{"formula": "orthorhombic CuInHfS₄", "sg": "#74", "xc": "r2SCAN", "electrons per atom (filled shells, Cu 3d)": 9.7, "band centre from the valence band top (filled shells, Cu 3d) [eV]": -1.42, "electrons per atom (filled shells, In 5s)": 0.9, "band centre from the valence band top (filled shells, In 5s) [eV]": -6.78, "electrons per atom (filled shells, In 5p)": 1.5, "electrons per atom (filled shells, Hf 5d)": 2.5}
{"formula": "monoclinic Rb₂Ag₃Cl₅", "sg": "#12", "xc": "r2SCAN+rVV10", "electrons per atom (filled shells, Rb 4p)": 6.0, "band centre from the valence band top (filled shells, Rb 4p) [eV]": -9.55, "electrons per atom (filled shells, Ag 4d)": 9.9, "band centre from the valence band top (filled shells, Ag 4d) [eV]": -2.19, "electrons per atom (filled shells, Cl 3p)": 5.7, "band centre from the valence band top (filled shells, Cl 3p) [eV]": -2.46}
{"formula": "orthorhombic SrSeF", "sg": "#71", "xc": "r2SCAN", "electrons per atom (filled shells, Se 4p)": 4.6, "band centre from the Fermi level (filled shells, Se 4p) [eV]": -2.76, "electrons per atom (filled shells, F 2p)": 5.8, "band centre from the Fermi level (filled shells, F 2p) [eV]": -5.89}
{"formula": "tetragonal Zr₅SnSi₂", "sg": "#140", "xc": "r2SCAN", "electrons per atom (filled shells, Zr 4d)": 3.1, "band centre from the Fermi level (filled shells, Zr 4d) [eV]": -1.54, "electrons per atom (filled shells, Sn 5s)": 1.3, "band centre from the Fermi level (filled shells, Sn 5s) [eV]": -7.84, "electrons per atom (filled shells, Sn 5p)": 3.1, "band centre from the Fermi level (filled shells, Sn 5p) [eV]": -2.44}
{"formula": "Y2Al2Sn", "sg": "P4/mbm", "xc": "r2SCAN", "electrons per atom (filled shells, Y 4d)": 2.1, "band centre from the Fermi level (filled shells, Y 4d) [eV]": -1.89, "electrons per atom (filled shells, Al 3p)": 2.3, "band centre from the Fermi level (filled shells, Al 3p) [eV]": -2.63, "electrons per atom (filled shells, Sn 5s)": 1.3, "band centre from the Fermi level (filled shells, Sn 5s) [eV]": -7.97}
{"formula": "monoclinic ordered ZnGe₀.₅Si₀.₅N₂", "sg": "#4", "xc": "r2SCAN", "electrons per atom (filled shells, Si 3p)": 1.1, "band centre from the valence band top (filled shells, Si 3p) [eV]": -4.66, "electrons per atom (filled shells, N 2p)": 4.6, "band centre from the valence band top (filled shells, N 2p) [eV]": -3.03}
{"formula": "hexagonal CuNbS₂", "sg": "#194", "xc": "r2SCAN", "electrons per atom (filled shells, Cu 3d)": 9.7, "band centre from the valence band top (filled shells, Cu 3d) [eV]": -2.71, "electrons per atom (filled shells, Nb 4d)": 4.2, "band centre from the valence band top (filled shells, Nb 4d) [eV]": -3.17, "electrons per atom (filled shells, S 3p)": 4.5, "band centre from the valence band top (filled shells, S 3p) [eV]": -4.49}
{"formula": "tetragonal Cu₃SiSe₄", "sg": "#121", "xc": "r2SCAN", "electrons per atom (filled shells, Cu 3d)": 9.7, "band centre from the Fermi level (filled shells, Cu 3d) [eV]": -2.13, "electrons per atom (filled shells, Si 3p)": 2.3, "electrons per atom (filled shells, Se 4p)": 4.7, "band centre from the Fermi level (filled shells, Se 4p) [eV]": -3.68}
{"formula": "rhombohedral Cu₆AlO₈Cl", "sg": "#166", "xc": "r2SCAN", "electrons per atom (filled shells, Cu 3d)": 9.2, "band centre from the Fermi level (filled shells, Cu 3d) [eV]": -3.28, "electrons per atom (filled shells, Al 3p)": 0.6, "band centre from the Fermi level (filled shells, Al 3p) [eV]": -5.19, "electrons per atom (filled shells, Cl 3p)": 5.7, "band centre from the Fermi level (filled shells, Cl 3p) [eV]": -2.82}
{"formula": "monoclinic TlV₃O₈", "sg": "#11", "xc": "r2SCAN", "electrons per atom (filled shells, Tl 6s)": 1.9, "band centre from the valence band top (filled shells, Tl 6s) [eV]": -1.94, "electrons per atom (filled shells, Tl 6p)": 0.4, "band centre from the valence band top (filled shells, Tl 6p) [eV]": -3.02, "electrons per atom (filled shells, V 3d)": 2.9, "band centre from the valence band top (filled shells, V 3d) [eV]": -3.45}
{"formula": "orthorhombic Co₃Ni", "sg": "#65", "xc": "r2SCAN", "electrons per atom (filled shells, Co 3d)": 7.7, "band centre from the Fermi level (filled shells, Co 3d) [eV]": -3.01, "electrons per atom (filled shells, Ni 3d)": 8.8, "band centre from the Fermi level (filled shells, Ni 3d) [eV]": -2.45}
{"formula": "cubic CoRh₂Zn", "sg": "#225", "xc": "r2SCAN", "electrons per atom (filled shells, Co 3d)": 7.4, "band centre from the Fermi level (filled shells, Co 3d) [eV]": -3.71, "electrons per atom (filled shells, Rh 4d)": 8.5, "band centre from the Fermi level (filled shells, Rh 4d) [eV]": -2.71, "electrons per atom (filled shells, Zn 3d)": 10, "band centre from the Fermi level (filled shells, Zn 3d) [eV]": -7.18}
{"formula": "cubic ordered CdTe₀.₈₇₅Se₀.₁₂₅", "sg": "#216", "xc": "r2SCAN+rVV10", "electrons per atom (filled shells, Cd 4d)": 10, "band centre from the valence band top (filled shells, Cd 4d) [eV]": -8.30, "electrons per atom (filled shells, Te 5s)": 1.9, "band centre from the valence band top (filled shells, Te 5s) [eV]": -10.75, "electrons per atom (filled shells, Te 5p)": 5.1, "band centre from the valence band top (filled shells, Te 5p) [eV]": -1.97}
{"formula": "trigonal Y₃PtAg₂", "sg": "#164", "xc": "r2SCAN", "electrons per atom (filled shells, Y 4d)": 2.1, "band centre from the Fermi level (filled shells, Y 4d) [eV]": -2.23, "electrons per atom (filled shells, Pt 5d)": 9.0, "band centre from the Fermi level (filled shells, Pt 5d) [eV]": -3.42, "electrons per atom (filled shells, Ag 4d)": 9.7, "band centre from the Fermi level (filled shells, Ag 4d) [eV]": -5.34}
{"formula": "monoclinic Cs₂Pb₂USe₆", "sg": "#12", "xc": "r2SCAN+rVV10", "electrons per atom (filled shells, Cs 5p)": 6.0, "band centre from the valence band top (filled shells, Cs 5p) [eV]": -8.27, "electrons per atom (filled shells, Pb 6s)": 1.9, "band centre from the valence band top (filled shells, Pb 6s) [eV]": -6.63, "electrons per atom (filled shells, Pb 6p)": 1.6, "electrons per atom (filled shells, U 6d)": 2.9}
{"formula": "monoclinic CaVBr₄", "sg": "#12", "xc": "r2SCAN+U+rVV10", "electrons per atom (filled shells, V 3d)": 3.6, "band centre from the valence band top (filled shells, V 3d) [eV]": -0.84, "electrons per atom (filled shells, Br 4p)": 5.6, "band centre from the valence band top (filled shells, Br 4p) [eV]": -2.92}
{"formula": "orthorhombic MnPdAs₂", "sg": "#31", "xc": "r2SCAN", "electrons per atom (filled shells, Mn 3d)": 5.5, "band centre from the Fermi level (filled shells, Mn 3d) [eV]": -3.31, "electrons per atom (filled shells, Pd 4d)": 9.2, "band centre from the Fermi level (filled shells, Pd 4d) [eV]": -3.82, "electrons per atom (filled shells, As 4s)": 1.7, "band centre from the Fermi level (filled shells, As 4s) [eV]": -11.39}
{"formula": "rhombohedral Sc₂BiS", "sg": "#160", "xc": "r2SCAN", "electrons per atom (filled shells, S 3p)": 4.7, "band centre from the Fermi level (filled shells, S 3p) [eV]": -5.38}
{"formula": "orthorhombic La₃N₂I₃", "sg": "#63", "xc": "r2SCAN+rVV10", "electrons per atom (filled shells, La 5d)": 1.6, "band centre from the valence band top (filled shells, La 5d) [eV]": -1.91, "electrons per atom (filled shells, La 4f)": 0.2, "band centre from the valence band top (filled shells, La 4f) [eV]": -0.90, "electrons per atom (filled shells, N 2p)": 3.9, "band centre from the valence band top (filled shells, N 2p) [eV]": -0.84}
{"formula": "orthorhombic Ba₂Pt₃Sn₅", "sg": "#72", "xc": "r2SCAN", "electrons per atom (filled shells, Sn 5p)": 2.9, "band centre from the Fermi level (filled shells, Sn 5p) [eV]": -3.04}
{"formula": "CsCu3Zn2V2O10Cl", "sg": "C2", "xc": "r2SCAN+U", "electrons per atom (filled shells, Cs 5p)": 6.0, "band centre from the valence band top (filled shells, Cs 5p) [eV]": -7.82, "electrons per atom (filled shells, Cu 3d)": 9.2, "band centre from the valence band top (filled shells, Cu 3d) [eV]": -3.43, "electrons per atom (filled shells, Zn 3d)": 9.9, "band centre from the valence band top (filled shells, Zn 3d) [eV]": -4.98}
{"formula": "rhombohedral zirconium monoarsenide", "sg": "#160", "xc": "r2SCAN", "electrons per atom (filled shells, Zr 4d)": 3.1, "band centre from the Fermi level (filled shells, Zr 4d) [eV]": -3.00, "electrons per atom (filled shells, As 4s)": 1.5, "band centre from the Fermi level (filled shells, As 4s) [eV]": -11.69, "electrons per atom (filled shells, As 4p)": 3.8, "band centre from the Fermi level (filled shells, As 4p) [eV]": -3.75}
{"formula": "trigonal ordered TiNi₂Ga₀.₅Al₀.₅", "sg": "#164", "xc": "r2SCAN", "electrons per atom (filled shells, Ti 3d)": 2.8, "band centre from the Fermi level (filled shells, Ti 3d) [eV]": -1.98, "electrons per atom (filled shells, Ni 3d)": 8.8, "band centre from the Fermi level (filled shells, Ni 3d) [eV]": -2.19, "electrons per atom (filled shells, Ga 4s)": 1.3, "band centre from the Fermi level (filled shells, Ga 4s) [eV]": -7.24}
{"formula": "trigonal RbFe(SeO₄)₂", "sg": "#150", "xc": "r2SCAN+U", "electrons per atom (filled shells, O 2p)": 4.9, "band centre from the valence band top (filled shells, O 2p) [eV]": -2.27}